* tetragonal Pt8Ga (I4/mmm): DFT-PBEsol incompressibility 271 GPa
* hexagonal Ti3CuN2 (P63/mmc): DFT-PBEsol volume 11.2 Å3/atom
* orthorhombic Ni3Au3Ag2 (Fmm2): DFT-HSE06 (remark: doubtful: the cell isn't fully relaxed) density of states N(E) averaged over approximately EF ± 0.4 eV 0.316 states/eV per atom, degree of spin polarisation around EF -0.07 %, maximum zone-centre vibrational frequency of the computational cell 192.2 cm^-1, largest single-site spin moment (m_max) 1.016 Bohr magnetons
* hexagonal RbAuS (P-6m2): MACE-MPA-0 (machine-learned potential) (remark: without LO-TO splitting) highest Γ-point phonon frequency 94 cm^-1
* Au2SiSe3 (Cc): PET-OMat-S (machine-learned potential) formation enthalpy -0.18 eV atom⁻¹
* Ti2AlN MAX phase, +0.5% equibiaxial strain in (0001): DFT-r2SCAN minimum optical phonon frequency ω_min at the Γ point (imaginary modes negative) 108.5 cm^-1
* Mn2FePb (F-43m): DFT-r2SCAN (remark: not the ground state) magnetic moment 2.62 μB/atom
* hexagonal ordered In0.25Al0.75Se (P63mc), pressurized to 3 GPa: DD-r²SCANH calculated lowest direct bandgap 2.956 eV
* ZnGeS3 (R-3): GW (G0W0 from r²SCAN) calculated lowest direct bandgap 2.271 eV
* orthorhombic BaAu2InS4 (I222): WC density of states N(E) averaged over approximately EF ± 0.2 eV 0.337 states/eV per atom
* orthorhombic Mo2RhPt (Pmmm): PET-MAD-S 1.6 (machine-learned potential) formation enthalpy -0.23 eV atom⁻¹
* orthorhombic Ta5NbC2N4 (Amm2): DFT-r2SCAN volume 11.6 Å3/atom